Crystal & System & Functional & Remark & Result \\
\hline
methylated amorphous SiO2 as a model for SiOCH, with 2.8 Si–CH3 nm⁻² and 1.4 OH nm⁻² & reaction O-H* + HfCp2Cl2 → O-Hf(C5H5)2Cl* + HCl (HfCp2Cl2 = dichlorobis(cyclopentadienyl)hafnium), 1.45 nm² cell, gas at 10 Pa & transition-state theory on r2SCAN+rVV10 & this method missed its lab check on sticking probabilities; one patch of a glass that a learned potential made; the slab may have a lower form & activation energy of the reaction from the adsorbed state, from the local Arrhenius slope at 250 °C 0.56 eV; log10 of the attempt frequency for reaction from the adsorbed state in s⁻¹ at 250 °C 11.7; log10 k_fwd (k_fwd in s⁻¹, adsorbed reactant) at 250 °C 6.3; log10 of the reverse rate constant in s⁻¹ at 250 °C 8.2; log10 of the reaction probability at 250 °C -4.4 \\
β-Si3N4(0001) with surface group densities of 6.0 nm⁻² (OH) and 6.0 nm⁻² (NH) & reaction [C4H12NSi]* + Ru(tmm)(CO)3 → [C4H12NSi]Ru(tmm)(CO)2* + CO (Ru(tmm)(CO)3 = tricarbonyl(trimethylenemethane)ruthenium) at a full inhibitor layer of bis(dimethylamino)dimethylsilane (bound by SiMe2(NMe2)2 + H* → SiC4H12N* + C2H7N; 2.0 per nm²), 1.50 nm² cell, gas at 10 Pa & transition-state theory on ωB97M-V//r2SCAN+rVV10 & not checked against measurements; an unconfirmed saddle; the slab has a lower form; with estimated vibrations & activation energy of the reaction from the adsorbed state, from the local Arrhenius slope at 250 °C 1.78 eV; log10 k_fwd (k_fwd in s⁻¹, adsorbed reactant) at 250 °C -4.3; log10 of the reverse rate constant in s⁻¹ at 250 °C 3.6; log10 of the reaction probability at 250 °C -18.9 \\